DFT results

## In-N bond breaking by H3PO4(aq) in InN modeled as an In(OH)2(H2O)-NH2 cluster, 3 further explicit waters, etchant at 1 mol/L, a path on which the metal first binds the new group
ωB97M-V/SMD//B3LYP-D4 results
remark: this method missed its lab check; includes the metal's uptake of water; the metal may hold too few waters
ΔE_elec of the reactant complex vs. separated reactants: -119.5 kJ/mol
relative electronic energy of TS1 (In–O bond forming, separated reactants = 0): -117.2 kJ/mol
ΔE_elec (separated reactants → INT, bond intact, new metal-bound group other than H2O): -162.2 kJ/mol
electronic energy ΔE of the second TS (rupture of the In–N bond) measured from the separated reactants: -99.8 kJ/mol
E_elec(PC) rel. to isolated reactants: -133.8 kJ/mol

## Ga-As bond breaking by H3PO4(aq) in GaAs modeled as a Ga(OH)2(H2O)-AsH2 cluster, 1 further explicit water, etchant at 1 mol/L, a path on which the metal first binds the new group
ωB97M-V/SMD//B3LYP-D4 results
remark: this method missed its lab check; in ωB97M-V/SMD it lies below a neighboring minimum, so is no barrier from that side; includes the metal's uptake of water; the metal may hold too few waters
Gibbs free energy of TS3 (Ga-As bond cleavage) relative to the separated reactants at 25 °C: -15.8 kJ/mol

## SiI4 adsorbed on amorphous Al2O3 with 7.2 OH per nm², coverage 0.90 per nm², reacted: split into SiI3 (on O) and I (unbound), 1 I-Si bond opened
rev-vdW-DF2//r²SCAN+rVV10 results
remark: not checked against measurements; one small patch, and a learned potential made the glass; the surface is metastable, as it has a lower form; other products may be lower
adsorption energy of the reacted state relative to the gas-phase molecule (negative if exothermic): -1.55 eV

## monoclinic As2Se3 (space group C2/m), ruthenium at an interstitial site
r²SCAN+rVV10 results
nearest-neighbor Ru-As distance (charge state +2): 2.35 Å
nearest-neighbor Ru-As distance (charge state 0): 2.40 Å

## AlMe3 adsorbed on hydroxylated bixbyite In2O3(111), with 3.4 bridging OH per nm², coverage 0.56 per nm², intact
r²SCAN+rVV10 results
remark: not checked against measurements; counts from the monomer, though the vapour can be largely dimers; at best metastable, as a reacted form is lower in r2SCAN+rVV10
E_slab+ads − E_slab − E_ads,free: -2.19 eV

## Si-substituted Pca2₁ Hf0.5Zr0.5O2, 6.25% of cation sites, (001) film at -2% biaxial strain, one quasi-random Hf15Zr15Si2O64 cell, single domain, axis 1 the long one and 3 along the polarization as counted from fluorite
r²SCAN+rVV10 results
remark: not checked against measurements
elastic stiffness constant C11: 375 GPa
elastic stiffness constant C22: 387 GPa
elastic stiffness constant C33: 415 GPa
elastic stiffness constant C23: 136 GPa
elastic stiffness constant C13: 118 GPa
elastic stiffness constant C12: 159 GPa

## amorphous InGaZnO4 quenched at 270 K/ps, In atom (with a share of the trapped electrons; neighbours O at 2.04, 2.14, 2.32 and 2.46 Å; nearest metal In at 2.84 Å; 3.39 Å from the defect) at interstitial H (charge -1; as a hydroxyl; nearest metals Ga at 2.3 Å, Ga at 2.3 Å, Zn at 2.4 Å, Zn at 2.5 Å and In at 3.2 Å)
r2SCAN results
remark: not checked against measurements; a learned potential made the glass; metals trap two of the electrons, and in HSE06 such forms are almost never as stable as charge +1; includes a lasting rearrangement of the glass; without the cell's charged background, about 0.2 eV higher per unit of positive charge; with the core hole its sign may differ
initial-state In 1s core-level binding energy shift relative to the In average in the defect-free film: 0.18 eV
ΔEB(In 1s, initial state) with respect to the same site in the defect-free cell: 0.08 eV

## O⁺ fragment ion production via e⁻ + GaOF → GaF + O⁺ + 2e⁻ in the gas phase
PBE0-D3(BJ)//ωB97X-D3(BJ) results
remark: not checked against measurements
thermochemical threshold at 0 K: 16.52 eV